DFT results

ZrO₂, (100)-oriented slab, with a thickness of about 8 Å by PBEsol => E_vac − E_VBM 7.38 eV
ordered Hf₀.₅Ti₀.₅O₂ (100) surface [C2/m], t_film = 5.1 Å by PBE => E_vac − E_VBM 6.07 eV
m-HfO₂ (010) surface, t_film = 7.7 Å by PBEsol => E_vac − E_VBM 3.72 eV
ordered Mg₀.₂Cd₀.₂Hg₀.₆S (100) surface [Imm2], t_film = 8.3 Å by PBE0 => E_vac − E_VBM 6.72 eV
Cd2AsI [P3m1], sheet, 1 layer by PBE+D3(BJ) => E_vac − E_VBM 4.18 eV
ordered GaTe₀.₅Se₀.₅ [R3m], two-dimensional crystal, 2 monolayers by revPBE+D3(BJ) (remark: doubtful) => E_vac − E_VBM 4.73 eV
BaClBr (100) surface [P4/nmm], t_film = 9.9 Å by PBEsol => E_vac − E_VBM 7.00 eV
In₂Ga₄SeS₅, neutral missing S atom (site 1 of 5) in a sheet, supercell size: 36 atoms by r2SCAN (remark: doubtful) => E_vac − E_VBM 5.68 eV
Hf₂TiSe₆ [C2/m], two-dimensional crystal, 1 layer thick by optB88-vdW => E_vac − E_VBM 5.62 eV
Mg2AsI [R3m], (11-20) surface, 8.8 Å film by LAK => E_vac − E_VBM 5.30 eV
TiGeO₄ (100) surface [Pmn2₁], t_film = 5.8 Å by HSEsol => E_vac − E_VBM 9.17 eV
ordered InP₀.₅As₀.₅ (112̄0) surface [P3m1], t_film = 8.4 Å by PBE => E_vac − E_VBM 5.22 eV
ordered NaLiTe₀.₅Se₀.₅ (112̄0) surface [R3m], t_film = 9.4 Å by PBE => E_vac − E_VBM 4.26 eV
zinc-blende AlSb (110) surface, t_film = 19.6 Å by HSE06@PBE => E_vac − E_VBM 5.13 eV; vs measured: ionisation energy = 5.22 eV (single crystal, (110) face, 2e+17 carriers per cm³, 300 K, p-type, photoemission threshold)
MoSeS [C2/m], two-dimensional crystal, 1 layer thick by LDA => E_vac − E_VBM 5.65 eV
In2SeS [Pmn21], (100) surface, 6.0 Å film by PBEsol+D3 => E_vac − E_VBM 5.30 eV